When Zr2B2Se [P63/mmc, No. 194] is calculated with r2SCAN+rVV10, the formation energy is -1.23 eV per atom.